Calculated properties

Compound  System  Method  Remark  Energetically favored charge state with E$_{F}$ at the VBM of silicon [e]  Stable charge state at the Si CBM [e]
SiO$_{2}$ on Si(001)  Si dangling bond (backed by three Si, a model of the Pb1 centre) with B in place of the Si near the interface, 0.7 angstroms inside the silicon from interface 2  TASK  one site in one model; shallow levels aren't counted  0.00  -1